Simulation summary

hydroxyl-terminated α-Al2O3(0001) at a bridging OH coverage of 15.3 nm⁻², F atom (in F5Mo; bonded to Mo; accepting an H bond from O; one of 4 alike) of the adsorbed product of the step O-H* + MoF6 → O-MoF5* + HF, θ = 0.73 nm⁻²; r²SCAN ΔSCF on r²SCAN+rVV10 geometries (remark: not checked against measurements; the product may have lower forms); initial-state contribution to the F 1s core-level shift relative to F bonded to Mo in gas-phase MoF6 -2.25 eV
amorphous SiO2 with 4.1 OH per nm², F atom (in FXe; bonded to Xe) of reacted XeF2 (split into FXe (on O) and F (on Si)), coverage 0.69 per nm²; r²SCAN ΔSCF on r²SCAN+rVV10 geometries (remark: not checked against measurements; one small patch, and a learned potential made the glass; the surface is metastable, as it has a lower form; other products may be lower); initial-state contribution to the F 1s core-level shift relative to F bonded to Xe in gas-phase XeF2 -0.15 eV
bare amorphous InGaZnO4, F atom (bonded to Xe, and to In of the surface) of intact adsorbed XeF2, coverage 0.86 per nm²; r²SCAN ΔSCF on r²SCAN+rVV10 geometries (remark: not checked against measurements; one small patch, and a learned potential made the glass; at best metastable, as a reacted form is lower); initial-state contribution to the F 1s core-level shift relative to F bonded to Xe in gas-phase XeF2 1.90 eV
4H-SiC (P63mc), F on C's site next to interstitial F, 4H polytype, charge 0, on the C site with 4 Si at 1.89 Å, atom: F with 2 Si at 1.76 to 1.82 Å and 1 F at 2.04 Å, part of the defect; r²SCAN ΔSCF (remark: such values missed their lab check, which had only other elements); initial-state term of ΔE_B(F 1s) (reference: F on the C site, defect charge +1) -1.05 eV